DFT results

Calculations on Ru4Ir (Cm) (uniaxial strain ∥ [010]: +1.5%) with PBEsol yield a volume of 13.6 Å³ per atom.